Computed values

aqueous [Sc(NO3)(H2O)5]²⁺ ion, pentagonal bipyramidal, singlet, ligand bound by 2 O; ligand, in any protonation state: nitrate
functional: ωB97M-V/SMD//B3LYP-D4 with no outer waters
net atomic charge of scandium from intrinsic atomic orbitals: 1.51 e
IAO charge on the NO3 ligand: -0.60 e
mean IAO partial charge on the H₂O ligands: 0.22 e
IAO charge on the most positive H: 0.452 e